Computed values

A Ga atom (neighbours O at 1.78, 1.82, 1.86 and 1.88 Å; nearest metal Ga at 3.07 Å; 2.3 Å from the defect) at interstitial H (charge +1; as a hydroxyl; nearest metals Ga at 2.3 Å, Zn at 2.4 Å, Zn at 2.7 Å, Zn at 2.7 Å and Ga at 3.2 Å) in amorphous In-Ga-Zn oxide (In:Ga:Zn = 1:3:2) was studied in r2SCAN ΔSCF (remark: not checked against measurements; a learned potential made the glass; without the cell's charged background, about 0.2 eV higher per unit of positive charge), where its ΔBE(Ga 2p) relative to the Ga mean in the defect-free film equals 0.38 eV.

A Ga atom (neighbours O at 1.89, 1.90, 1.94 and 2.08 Å; H at 1.64 Å; nearest metal Zn at 2.76 Å; 1.64 Å from the defect) at interstitial H (charge -1; as H on metal; nearest metals Ga at 1.6 Å, Zn at 1.9 Å, Ga at 2.5 Å, Zn at 3.2 Å and Zn at 3.5 Å) in amorphous In-Ga-Zn oxide (In:Ga:Zn = 1:3:6) was studied in HSE06 ΔSCF on r2SCAN geometries (remark: not checked against measurements; a learned potential made the glass; usually not the lowest form at this charge; without the cell's charged background, about 0.2 eV higher per unit of positive charge), where its ΔBE(Ga 2p) relative to the Ga mean in the defect-free film equals -0.54 eV.

A metal with a share of the trapped electrons at an O vacancy holding one H (charge -1; with two electrons trapped on metals) in reduced-density amorphous InGaZnO4 (ρ = 5.24 g cm⁻³) was studied in LAK ΔSCF on r2SCAN geometries (remark: not checked against measurements; a learned potential made the glass; without the cell's charged background, about 0.2 eV higher per unit of positive charge; some sites may ionize in a larger cell; most sites are probably less stable than at charge +1), where its mean Ga 2p core-level binding-energy shift over 7 Ga sites (relative to the Ga mean in the defect-free film) equals -0.54 eV, its min. ΔBE(Ga 2p) (7 Ga sites, vs. mean Ga BE of the defect-free film) equals -0.83 eV, its E_b(Ga 2p, highest of 7 Ga sites) − E_b(Ga 2p, defect-free film mean) equals -0.04 eV, its mean Zn 2p core-level binding-energy shift over 8 Zn sites (relative to the Zn mean in the defect-free film) equals 0.03 eV, its min. ΔBE(Zn 2p) (8 Zn sites, vs. mean Zn BE of the defect-free film) equals -0.50 eV and its E_b(Zn 2p, highest of 8 Zn sites) − E_b(Zn 2p, defect-free film mean) equals 0.62 eV.

Within r2SCAN ΔSCF, a Ga atom (with a share of the trapped electrons; neighbours O at 1.86, 1.89 and 1.97 Å; nearest metal Zn at 2.35 Å; 3.22 Å from the defect) at an O vacancy holding one H (charge -1; as H on metal; the missing O was bonded to 2 Ga and 1 Zn; nearest metals Zn at 1.6 Å, Ga at 1.8 Å, Zn at 3.0 Å, Ga at 3.2 Å and Zn at 3.3 Å) in amorphous GaZnO_x (Ga/Zn = 1/2) (remark: not checked against measurements; a learned potential made the glass; metals trap two of the electrons, and in HSE06 such forms are almost never as stable as charge +1; without the cell's charged background, about 0.2 eV higher per unit of positive charge) is found to have a ΔBE(Ga 2p) relative to the Ga mean in the defect-free film of -0.51 eV.

The C–Si complex (C(O)–Si(Ga)) in monoclinic gallium oxide (charge -1, on the O site with 4 Ga at 1.87 to 2.07 Å and the Ga site with 4 O at 1.84 to 1.87 Å, atom: Ga with 1 C at 1.95 Å and 5 O at 1.97 to 2.24 Å, 2.0 Å from the defect) was studied in PBEsol ΔSCF on r2SCAN geometries (remark: such values missed their lab check, which had only other elements), where its Ga 2p binding energy shift with respect to the corresponding site in the pristine bulk equals -1.10 eV and its Ga 2p core-level binding energy shift relative to the average over Ga sites in the perfect crystal equals -1.17 eV.

Within LAK ΔSCF on r2SCAN geometries, a Ga atom (neighbours O at 1.77, 1.86, 1.87 and 1.88 Å; nearest metal In at 2.76 Å; 2.41 Å from the defect) at an O vacancy (charge +2; the missing O was bonded to 2 In and 1 Ga; nearest metals In at 2.3 Å, Ga at 2.4 Å, In at 2.4 Å, In at 2.7 Å and Ga at 3.5 Å) in amorphous InGaZnO_x (In/Ga/Zn molar ratio 2/1/1) (remark: not checked against measurements; a learned potential made the glass; includes a lasting rearrangement of the glass; without the cell's charged background, about 0.2 eV higher per unit of positive charge) is found to have a ΔBE(Ga 2p) relative to the Ga mean in the defect-free film of -0.16 eV.

A metal with a share of the trapped electrons at an O vacancy (charge 0) in amorphous InGaO_x (In/Ga = 1/2) was studied in HSE06 ΔSCF on r2SCAN geometries (remark: not checked against measurements; a learned potential made the glass), where its mean Ga 2p core-level binding-energy shift over 9 Ga sites (relative to the Ga mean in the defect-free film) equals -0.35 eV, its min. ΔBE(Ga 2p) (9 Ga sites, vs. mean Ga BE of the defect-free film) equals -0.87 eV, its E_b(Ga 2p, highest of 9 Ga sites) − E_b(Ga 2p, defect-free film mean) equals 0.05 eV and its Ga 2p binding energy shift scatter (1σ, 9 sites where the selected atom is Ga) equals 0.32 eV.

A Ga atom (neighbours O at 1.88, 1.91, 1.92 and 1.99 Å; H at 1.72 Å; nearest metal In at 3.05 Å; 1.72 Å from the defect) at an O vacancy holding two H (charge 0; as two H on metals; the missing O was bonded to 2 In, 1 Ga and 1 Zn; nearest metals Ga at 2.0 Å, In at 2.4 Å, Zn at 2.4 Å, In at 2.5 Å and In at 3.2 Å) in amorphous InGaZnO_x (In/Ga/Zn molar ratio 4/1/1) was studied in HSE06 ΔSCF on r2SCAN geometries (remark: not checked against measurements; a learned potential made the glass), where its ΔBE(Ga 2p) relative to the Ga mean in the defect-free film equals -0.14 eV.

Within LAK ΔSCF on r2SCAN geometries, a Ga atom (with a share of the trapped electrons; neighbours O at 1.83, 1.85 and 1.87 Å; nearest metal Ga at 2.56 Å; 1.56 Å from the defect) at an O vacancy (charge 0; the missing O was bonded to 1 In and 2 Ga; nearest metals Ga at 1.5 Å, Ga at 1.6 Å, In at 2.3 Å, Zn at 3.1 Å and Ga at 3.4 Å) in amorphous InGaZnO_x (In/Ga/Zn molar ratio 1/1/2) (remark: not checked against measurements; a learned potential made the glass) is found to have a ΔBE(Ga 2p) relative to the Ga mean in the defect-free film of -0.39 eV.

Within PBEsol ΔSCF on r2SCAN geometries, the As–As complex (As(N)–As(N)) in wurtzite gallium nitride (charge 0, atom: Ga with 2 N at 1.91 Å and 2 As at 2.25 to 2.26 Å, 2.3 Å from the defect) (remark: such values missed their lab check, which had only other elements) is found to have a Ga 2p binding energy shift with respect to the pristine bulk of -0.29 eV.

A Ga atom (neighbours O at 1.86, 1.91, 1.94, 1.95 and 2.14 Å; nearest metal Zn at 2.89 Å) in amorphous In-Ga-Zn oxide (In:Ga:Zn = 5:1:6) (defect-free, quenched sample 2) was studied in r2SCAN ΔSCF (remark: not checked against measurements; a learned potential made the glass), where its ΔBE(Ga 2p) relative to the Ga mean in the defect-free film equals 0.08 eV.

A Ga atom (bonded to 5 O at 1.89 to 2.18 Å; 4.7 Å into the amorphous InGaZnO4 from the interface) in a stack of amorphous HfO2 on an amorphous InGaZnO4 substrate was studied in r2SCAN ΔSCF on HSE06 geometries (remark: atoms' shifts narrowly missed their lab check; one small model of the interface), where its ΔBE(Ga 2p) vs. the amorphous InGaZnO4 interior mean equals 0.08 eV.

Within LAK ΔSCF on r2SCAN geometries, the nearest metal to an H on metal at interstitial H (charge -1) in amorphous In-Ga-Zn oxide (In:Ga:Zn = 1:4:1) (remark: not checked against measurements; a learned potential made the glass; without the cell's charged background, about 0.2 eV higher per unit of positive charge; some sites include a lasting rearrangement of the glass; most sites probably have a lower form) is found to have a mean Ga 2p core-level binding-energy shift over 6 Ga sites (relative to the Ga mean in the defect-free film) of -0.37 eV, a min. ΔBE(Ga 2p) (6 Ga sites, vs. mean Ga BE of the defect-free film) of -0.67 eV and an E_b(Ga 2p, highest of 6 Ga sites) − E_b(Ga 2p, defect-free film mean) of -0.17 eV.

A metal with a share of the trapped electrons at interstitial H (charge -1; with two electrons trapped on metals) in amorphous InGaO_x (In/Ga = 1/5) was studied in HSE06 ΔSCF on r2SCAN geometries (remark: not checked against measurements; a learned potential made the glass; without the cell's charged background, about 0.2 eV higher per unit of positive charge; some sites include a lasting rearrangement of the glass; most sites are probably less stable than at charge +1), where its mean Ga 2p core-level binding-energy shift over 5 Ga sites (relative to the Ga mean in the defect-free film) equals -0.57 eV, its min. ΔBE(Ga 2p) (5 Ga sites, vs. mean Ga BE of the defect-free film) equals -0.73 eV, its E_b(Ga 2p, highest of 5 Ga sites) − E_b(Ga 2p, defect-free film mean) equals -0.34 eV, its mean In 3d core-level binding-energy shift over 8 In sites (relative to the In mean in the defect-free film) equals -0.45 eV, its min. ΔBE(In 3d) (8 In sites, vs. mean In BE of the defect-free film) equals -0.66 eV and its E_b(In 3d, highest of 8 In sites) − E_b(In 3d, defect-free film mean) equals -0.23 eV.

A Ga atom (bonded to 1 O at 1.81 Å and 3 N at 1.96 to 1.99 Å; 0.6 Å into the GaN from the interface) in a stack of GaN(1-100)–SiO2 interface structure was studied in HSE06 ΔSCF (remark: atoms' shifts narrowly missed their lab check; one small model of the interface), where its gallium 2p binding energy minus its average over the interior of the GaN equals 0.20 eV.

A Ga atom (bonded to 4 N at 1.89 to 2.33 Å and 1 H at 1.94 Å; bonded to the added H; 1.7 Å into the Al0.25Ga0.75N from the interface at the N face (000-1) of GaN) at interstitial H (charge +1; 0.2 Å into the GaN from the interface at the N face (000-1) of GaN) in a stack of pseudomorphic Al0.25Ga0.75N on GaN(0001) was studied in PBEsol ΔSCF on HSE06 geometries (remark: atoms' shifts narrowly missed their lab check; one small model of the interface; the alloy is an ordered stand-in; includes this model's interface dipole), where its Ga 2p core-level shift relative to the mean binding energy inside defect-free GaN equals 1.08 eV, its initial-state contribution to the Ga 2p core-level shift relative to the mean line position inside defect-free GaN equals 1.18 eV and its Ga 2p final-state shift vs. the average peak position in the interior of the pristine GaN equals -0.10 eV.

Within PBEsol ΔSCF on HSE06 geometries, a Ga atom (bonded to 4 O at 1.83 to 1.90 Å; 2.4 Å from the defect's centre; 6.0 Å into the amorphous InGaZnO4 from the interface) at an O vacancy with added H (charge +3; 6.3 Å into the amorphous InGaZnO4 from the interface) in a stack of amorphous SiO2 on an amorphous InGaZnO4 substrate (remark: atoms' shifts narrowly missed their lab check; one small model of the interface; includes a wider rearrangement of the stack; atoms move off their sites; the passivant doesn't stay bonded at the defect) is found to have a change in the same atom's Ga 2p binding energy on introducing the defect of 0.83 eV, a contribution of initial-state effects to the gallium 2p XPS shift compared with the same atom without the defect of 0.80 eV and a Ga 2p ΔBE, final-state part (with defect minus without, same atom) of 0.03 eV.

A Ga atom (neighbours O at 1.84, 1.87, 2.02 and 2.08 Å; H at 1.60 Å; nearest metal Ga at 3.08 Å; 1.6 Å from the defect) at interstitial H (charge -1; as H on metal; nearest metals Ga at 1.6 Å, Ga at 2.4 Å, Ga at 2.7 Å, Ga at 2.8 Å and Zn at 3.4 Å) in amorphous InGaZnO_x (In/Ga/Zn molar ratio 1/2/1) was studied in LAK ΔSCF on r2SCAN geometries (remark: not checked against measurements; a learned potential made the glass; usually not the lowest form at this charge; without the cell's charged background, about 0.2 eV higher per unit of positive charge), where its ΔBE(Ga 2p) relative to the Ga mean in the defect-free film equals -0.50 eV.

A Ga atom (neighbours O at 1.79, 1.85 and 1.87 Å; H at 1.65 Å; nearest metal Ga at 2.83 Å; 1.65 Å from the defect) at an O vacancy holding two H (charge +2; as one H on metal and a hydroxyl; the missing O was bonded to 1 In and 2 Ga; nearest metals In at 2.0 Å, Ga at 2.2 Å, Ga at 2.2 Å, Ga at 3.2 Å and In at 3.3 Å) in amorphous In-Ga oxide (In:Ga = 1:1) was studied in HSE06 ΔSCF on r2SCAN geometries (remark: not checked against measurements; a learned potential made the glass; the structure isn't a minimum in HSE06; without the cell's charged background, about 0.2 eV higher per unit of positive charge), where its ΔBE(Ga 2p) relative to the Ga mean in the defect-free film equals 0.17 eV.

Within HSE06 ΔSCF, a Ga atom (bonded to 4 O at 1.83 to 1.92 Å; 0.4 Å into the β-Ga2O3 from the interface) in a stack of amorphous Al2O3 on (-201) β-Ga2O3 (remark: atoms' shifts narrowly missed their lab check; one small model of the interface; the glass has partly ordered) is found to have a shift in the gallium 2p binding energy from its average in the interior of the beta-Ga2O3 of 0.24 eV.

Within LAK ΔSCF on r2SCAN geometries, a Ga atom (with a share of the trapped electrons; neighbours O at 1.92, 1.93 and 1.99 Å; nearest metal In at 2.96 Å; 1.58 Å from the defect) at an O vacancy (charge 0; the missing O was bonded to 2 In and 1 Ga; nearest metals Ga at 1.6 Å, In at 1.9 Å, In at 2.6 Å, In at 3.5 Å and In at 3.7 Å) in amorphous InGaZnO_x (In/Ga/Zn molar ratio 3/1/1) (remark: not checked against measurements; a learned potential made the glass; it may ionize in a larger cell) is found to have a ΔBE(Ga 2p) relative to the Ga mean in the defect-free film of -0.48 eV.

Within r2SCAN ΔSCF, a Ga atom (neighbours O at 1.85, 1.87, 1.89 and 1.90 Å; nearest metal In at 3.01 Å) in amorphous In-Ga-Zn oxide (In:Ga:Zn = 3:2:1) (defect-free, quenched sample 2) (remark: not checked against measurements; a learned potential made the glass) is found to have a ΔBE(Ga 2p) relative to the Ga mean in the defect-free film of 0.76 eV.

A Ga atom (bonded to 3 N at 1.92 to 1.98 Å; 1.8 Å from the defect's centre; 0.8 Å into the GaN from the interface at the Ga face (0001) of GaN) at an N vacancy (charge 0; spin moment 1 μB; 1.4 Å into the GaN from the interface at the Ga face (0001) of GaN) in a stack of Si3N4 on the polar faces of GaN was studied in HSE06 ΔSCF (remark: atoms' shifts narrowly missed their lab check; one small model of the interface; the mean of any spin-split line; includes a move of the unpaired electrons, which photoemission may not show), where its change in the same atom's Ga 2p binding energy on introducing the defect equals 0.01 eV.

Within LAK ΔSCF on r2SCAN geometries, a Ga atom (with a share of the trapped electrons; neighbours O at 1.86, 1.91, 2.05 and 2.08 Å; nearest metal Zn at 2.35 Å; 1.82 Å from the defect) at an O vacancy (charge 0; the missing O was bonded to 1 Ga and 2 Zn; nearest metals Zn at 1.3 Å, Ga at 1.8 Å, Zn at 2.8 Å, Ga at 3.0 Å and Zn at 3.1 Å) in amorphous GaZnO_x (Ga/Zn = 2/1) (remark: not checked against measurements; a learned potential made the glass; includes a lasting rearrangement of the glass) is found to have a ΔBE(Ga 2p) relative to the Ga mean in the defect-free film of -1.38 eV.